DFT results

Formula & Symmetry & Case & Theory & E$_{ads}$ of CO (BEEF-vdW) [eV] \\
\hline
Ti$_{2}$Ta$_{3}$Mo$_{4}$ & I4/mmm & (001)-oriented surface, slab: large & BEEF-vdW, on RPBE's structures & -2.92 \\
V$_{2}$PdC & P6$_{3}$/mmc & (0001)-oriented surface & BEEF-vdW, on RPBE's structures & -2.36 \\
Ta$_{3}$AlC$_{2}$ MAX phase & - & (0001)-oriented surface, slab: large & BEEF-vdW, on RPBE's structures & -2.40 \\
NaPd6As4 & P-6m2 & (10-11) surface & BEEF-vdW, on RPBE's structures & -1.07 \\